First-principles data

crystal & space group & system & functional & electronic permittivity, as AMSET was given it \\
\hline
BaSe2 (barium diselenide) & C2/c & temperature: 600, bands: hse06, carriers: electrons, doping: 19 & perturbation theory (r2SCAN) & 6.7 \\